Computed values

the second transition state in the aqueous cleavage of the Si-N bond of SiF3-NHSi(OH)3 (a cluster model of silicon nitride) by HF, 3 further explicit waters, etchant at 1 mol/L, associative path; at this point: H transfer / ωB97M-V/SMD//B3LYP-D4 / Wiberg bond order (WBO) of the silicon–nitrogen bond to the leaving group: 0.62 / charge of the central Si in Knizia's intrinsic atomic orbital scheme: 2.04 e / charge of the departing N atom in the intrinsic atomic orbital basis: -1.11 e
otherwise H-covered Ge(110), reaction SiH3Cl(g) → SiH3* + Cl* (dissociative adsorption) at two bonded surface atoms (bare Ge and bare Ge), 1.36 nm² cell / HSE06-D3(BJ)//r2SCAN+rVV10 (remark: not checked against measurements) / E_ads of the unreacted molecule (negative = bound): -0.49 eV / reaction energy with the separated reactants as the zero of energy, to the product: -1.78 eV
the gas-phase reaction Sn(nBu)Cl3 → SnCl3 + nBu / CCSD(T)//PBE0-D3(BJ) / reaction enthalpy for bond cleavage at 298 K: 286.1 kJ/mol
titanium mononitride (TiN) [Fm-3m, #225], unsupported 3.06-nm-thick nanosheet with (111) faces, made, 25-layer slab, Ti-terminated on both sides / r²SCAN (remark: magnetic here, unlike the bulk, perhaps spuriously) / largest local magnetic moment on any atom: 0.48 μ_B / algebraically smallest magnetic moment on any atom (largest moment defined as positive): -0.12 μ_B / signed sum of atomic magnetic moments in the 25-atom cell: 0.74 μ_B
an O vacancy with added F near the interface of amorphous SiO2 on amorphous InGaZnO4 (model 2), 2.1 Å into the amorphous InGaZnO4 from interface 2 / HSE06 (remark: one site in one model; not checked against measurements) / E_b(F) at constant q = +1 (vs. free F atom, E_b > 0 means bound): 6.08 eV
ZnF adsorbed on Mo(110) / rev-vdW-DF2 (remark: some starts fell apart, so it may be short-lived) / net atoms-in-molecules (AIM) charge of the adsorbate: -0.55 e / work function shift on adsorption at 1 adsorbate per 1.12 nm²: -0.09 eV / highest harmonic vibrational frequency of the adsorbate: 365 cm^-1
cyclo[CCCHCHCH]* -> CCHCHCHC* on Al/Sc-terminated Al3Sc(111) / RPBE//rev-vdW-DF2 (remark: not checked against measurements) / surface reaction energy ΔE, each adsorbate in its own cell: 0.66 eV
amorphous form of InGaZnO4, O atom (bonded to 2 In and 1 Zn; to 2 In, 1 Ga and 1 Zn without the defect; 2.53 Å from the defect) at an O vacancy (charge 0; the missing O was bonded to 1 In, 1 Ga and 2 Zn; nearest metals Ga at 1.7 Å, Zn at 1.8 Å, Zn at 2.3 Å, In at 2.4 Å and Zn at 3.2 Å) / HSE06 on r2SCAN geometries (remark: such values missed their lab check; a learned potential made the glass) / ¹⁷O quadrupole coupling constant (C_Q): 3.80 MHz
substrate-free HfO2 film with a thickness of 6 cation layers, cut parallel to the (001) plane of the polar Pca21 crystal, polar axis c, with 2 × (OH⁻ added on the positive face and H⁺ added on the negative face) per 26 Å² cell, faces named by its polarization as cut / r2SCAN on r2SCAN+rVV10 geometries (remark: not checked against measurements; the film left that phase as it relaxed, and what it became depends on the search; sensitive to the arrangement of H) / vacuum level of the positively polarized surface relative to the negatively polarized surface: 0.00 eV
Si2N2O [Cmc21], C on N's site next to a vacancy of O, charge 0, spin 1/2, about C1 symmetry, nucleus: Si with 1 O at 1.63 Å and 3 N at 1.71 to 1.73 Å, 4.43 Å from the atom with the most spin / PBEsol on HSE06 geometries / integrated spin magnetization in the atom's Voronoi volume: 0.003 electrons
one O atom + pristine 1L-MoS2 (1H phase, no substrate), where it comes down on the surface / r2SCAN+rVV10 / theoretical Γ-point energy gap E_g in a supercell with 81 sheet atoms: 1.79 eV
dilanthanum tricarbide (La2C3) [I-43d, #220], crystal structure from r2SCAN / PBEsol + Boltzmann transport with a constant relaxation time (remark: the same calculation in r2SCAN missed its lab check on Hall coefficients for a constant mean free path) / weak-field ordinary Hall coefficient at 295 K: -14.2 ×10⁻¹⁰ m³/C
(111) surface of silicon with every outermost atom terminated by a single fluorine atom, etch step (*Si)SiF3 + HCl(g) → *SiH + SiClF3(g) (HCl breaking the last Si-Si back bond; once the site has reacted with 2 F2), 1.15 nm² surface cell / rev-vdW-DF2//r2SCAN+rVV10 (remark: not checked against measurements; a better way to the gas may need less; an adsorbed atom starts beneath the surface; may include the relief of strain in an etched pit; other bonds change too; the product probably lies well above its usual form) / desorption energy E_des of the volatile product: 0.37 eV
the reaction Ir(cyclo[CCH2CH2CHCHCH2CH2CH])(MeCp)* → Ir(MeCp)* + cyclo[CCH2CH2CHCHCH2CH2CH]* on Ir(211) / rev-vdW-DF2 / iridium-carbon distance in the activated complex (bond being broken): 2.52 Å / ν_imag of the transition state (magnitude, slab frozen): 150 cm^-1 / net Bader charge of the adsorbate at the transition state: -0.28 e / zero-point vibrational energy correction to the forward reaction barrier: -0.02 eV
single Ag atom on a pristine 2D InSe sheet, one monolayer thick and freestanding / rev-vdW-DF2 on r2SCAN+rVV10 geometries (remark: not checked against measurements) / activation energy for penetration of the sheet from the site where it lands: 0.83 eV
rutile SnO2 [P42/mnm], N on O's site, charge +3, spin 1, about C1 symmetry, nucleus: Sn with 5 O at 1.97 to 2.07 Å, 2.56 Å from the atom with the most spin / r2SCAN on HSE06 geometries (remark: this charge is never the stable one; the isotropic part lacks core polarization) / Fermi contact term of the ¹¹⁹Sn hyperfine interaction: 68.3 MHz / anisotropic ¹¹⁹Sn hyperfine coupling constant b (A∥ = a + 2b): -5.30 MHz
gaseous TeO2Cl, name: chlorodioxotellurium / ωB97M-V//ωB97X-D3(BJ) / adiabatic electron affinity: 4.45 eV
amorphous SiO2 with 4.1 OH per nm², reaction O-H* + Si(nPr)Cl3 → O-Si(nPr)Cl2* + HCl (first ligand exchange), 1.45 nm² cell / transition-state theory on rev-vdW-DF2//r2SCAN+rVV10 (remark: r2SCAN+rVV10 missed its lab check on barriers; a higher saddle may lie on the way; one patch of a glass that a learned potential made) / log10 k_ads→TS (k in s⁻¹) at 300 °C: 0.6 / log10 k_ads→TS (k in s⁻¹) at 400 °C: 2.2
B1 magnesia, Sb-for-Mg substitution, charge state +3, free-carrier scattering neglected, defect concentration 1 × 10²⁰ cm⁻³ / PBEsol (partly with r2SCAN force constants) + T-matrix and Boltzmann transport (remark: the same calculation in r2SCAN missed its lab check on dopants that give free carriers; the defect's scattering is probably a little low) / lattice thermal conductivity κ_L at 200 K: 49.5 W m-1 K-1 / lattice thermal conductivity κ_L at 400 K: 28.3 W m-1 K-1 / lattice thermal conductivity κ_L at 600 K: 19.4 W m-1 K-1
gas-phase dissociation SnMe2(OH)2⁻ → SnMe(OH)2 + CH3⁻ / ωB97M-V//ωB97X-D3(BJ) (remark: not checked against measurements) / 0 K dissociation energy: 2.86 eV
P on a Ni site at the Σ5 (210)[001] symmetric tilt grain boundary of CaF2-type NiSi2, Ni-site substitution, d = 0.4 Å from the GB plane, GB area per solute 1.30 nm² / r²SCAN (remark: not checked against measurements; a lower, rearranged form isn't counted) / segregation energy E_seg (zero: solute substituting in bulk NiSi2, negative: bound): -1.35 eV
single gas-phase pair of neutral H and Bi atoms, zero of energy at infinitely separated atoms, lowest electronic state obtained / scalar-relativistic MP2 (remark: not checked against measurements) / interatomic potential energy U(r) at r = 0.3 Å: 568.3 eV / interatomic potential energy U(r) at r = 0.35 Å: 395.2 eV / interatomic potential energy U(r) at r = 0.4 Å: 281.6 eV / interatomic potential energy U(r) at r = 0.45 Å: 204.7 eV
heavily hafnium-doped β-Ga2O3 (C2/m) with dopants occupying 4.17% of the gallium sites (1.6×10²¹ atoms/cm³), charge-neutral periodic doping, site bonded to 6 oxygen atoms, cell fixed to the undoped r2SCAN lattice, dopant site symmetry m, no spin-orbit interaction / TASK on r2SCAN geometries (remark: not checked against measurements) / Fermi level position with respect to the conduction band edge (E_F − E_c): 1.250 eV
niobium disilicide (NbSi2) [P6_222, #180], Si self-interstitial, most stable open-site configuration found, dumbbells excluded / r2SCAN + dilute-defect thermodynamics (remark: not checked against measurements) / effective formation energy at 300 °C in the stoichiometric crystal: 3.16 eV / apparent activation energy of defect formation at 300 °C for a 0.2 at.% Nb excess: 4.34 eV / apparent activation energy of defect formation at 300 °C for a 0.2 at.% Si excess: 2.05 eV
bixbyite indium sesquioxide [Ia-3, #206], Si-for-In substitution, net charge +1, on the indium lattice site with 6 In–O bonds of 2.18 Å / r²SCAN (remark: such values missed their lab check) / average change in oxygen 1s binding energy from its perfect-crystal value for 6 atoms 1.9 Å from the defect center (initial-state approximation): 0.36 eV / average change in oxygen 1s binding energy from its perfect-crystal value for 6 atoms 4.0 Å from the defect center (initial-state approximation): 0.48 eV
Cl atom at the coherent Ir/Ru interface with Ir(111) ∥ Ru(0001), substitutional Ir site, distance to interface 0.4 Å, area per solute atom 0.77 nm², surface unit cell ratio 1:1, rotation angle 0°, Ru strain 0.5% and 0.5% / r²SCAN (remark: not checked against measurements; an idealized interface, with no sites tried inside the Ru) / solute binding energy relative to a substitutional site in bulk Ir, negative if bound: -0.70 eV
one H substituting for O in amorphous In-Ga-Zn oxide (In:Ga:Zn = 1:1:2), avg. over sites / HSE06 + transition-state theory with r2SCAN prefactors (remark: a learned potential made the glass; not checked against measurements) / log10 hopping rate [s⁻¹], metal-bound H to OH, lowest-E_a hop, charge state +1, 100 °C: -2.1 / log10 hopping rate [s⁻¹], metal-bound H to OH, lowest-E_a hop, charge state +1, 250 °C: 2.3 / log10 hopping rate [s⁻¹], metal-bound H to OH, lowest-E_a hop, charge state +1, 400 °C: 4.7
homogeneous gas reaction in which TaBr5 and SiH2Cl2 swap ligands to yield TaBr4Cl and SiH2BrCl / transition-state theory with Eckart tunneling on ωB97M-V//ωB97X-D3(BJ) (remark: not checked against measurements) / base-10 logarithm of the limiting high-pressure rate constant k_∞ in cm³ molecule⁻¹ s⁻¹ at 100 °C: -24.5 / base-10 logarithm of the limiting high-pressure rate constant k_∞ in cm³ molecule⁻¹ s⁻¹ at 200 °C: -22.5 / base-10 logarithm of the limiting high-pressure rate constant k_∞ in cm³ molecule⁻¹ s⁻¹ at 300 °C: -21.2 / base-10 logarithm of the limiting high-pressure rate constant k_∞ in cm³ molecule⁻¹ s⁻¹ at 400 °C: -20.3
CuAu-ordered AlGaAs2, Na-for-Al substitution, atomically ordered alloy / r²SCAN / QTAIM charge of the Na atom with the defect in the -2 charge state: 0.78 e
the gas-phase dissociative electron attachment e⁻ + MoClBr3 → MoBr3 + Cl⁻ / CCSD(T)//ωB97X-D3(BJ) (remark: not checked against measurements; some of this molecule's thresholds have a large triples correction) / thermochemical threshold at 0 K: -0.12 eV
Al(CH3CH(CH2)CH3)3 adsorbed on Al/Ni-terminated NiAl(110) precovered with 12.2 Al per nm², surface cell area 1.64 nm² / r2SCAN+rVV10//rev-vdW-DF2 (remark: the same calculation in rev-vdW-DF2 missed its lab check on clean surfaces) / adsorption energy E_ads (negative = bound): -1.26 eV
carborundum (SiC) [P6_3mc, #186], V_Si at the Si core of the basal-plane 30° Shockley partial, 4H polytype, Burgers vector 1/3⟨1-100⟩, line along ⟨11-20⟩, glide plane (0001), core structure: glide set, with its core atoms paired along the line, one defect per 12.3 Å of line / HSE06 on r2SCAN geometries (remark: not checked against measurements; a neighbour fills the vacancy at the core or in the bulk) / +1/-1 charge-state transition energy in the bulk crystal, away from the dislocation, referenced to the bulk valence band edge: 2.05 eV / -1/-2 charge-state transition energy in the bulk crystal, away from the dislocation, referenced to the bulk valence band edge: 2.41 eV / -2/-3 charge-state transition energy in the bulk crystal, away from the dislocation, referenced to the bulk valence band edge: 2.68 eV